Computed values

| compound | space group | system | functional | remark | result |
|---|---|---|---|---|---|
| Ga2AlP2As | I4/mmm | in the unit cell of In2AlP2As | DFT-r2SCAN | - | computed band gap E_g 0.00 eV |
| Ta3W3Ti2 | Immm | at a pressure of 8 GPa | DFT-r2SCAN | - | computed band gap E_g 0.00 eV |
| CsNaI2O6 | Pm | - | DFT-HSE06 | - | computed band gap E_g 4.34 eV |
| potarite (PdHg) | - | - | DFT-r2SCAN | without LO-TO splitting | top zone-centre optical mode 155 cm^-1 |